* Y4Ir3Pd (P4/mmm): r2SCAN average volume per atom 20.2 Å^3/atom